{"formula": "barium calcium silicide BaCaSi", "sg": "Pnma", "xc": "HSE", "ΔEf [eV/atom]": -0.47}
{"formula": "GeAs₄Te₇", "sg": "P-3m1", "xc": "r2SCAN+D4", "ΔEf [eV/atom]": 0.01}
{"formula": "AlYCO", "sg": "R-3m", "case": "(01-15) face", "xc": "r²SCAN", "E_surf [J/m²]": 1.43}
{"formula": "MnOs intermetallic", "sg": "Pm-3m", "case": "double counting: fixed, bands: r2scan, kelvin: 600", "xc": "r2SCAN+DMFT at 600 K with a fixed double counting", "relative DMFT spectral weight of the magnetic ions at the poorer gap edge (taken as 0 for no gap or a gap set by a wide band) [%]": 0.00}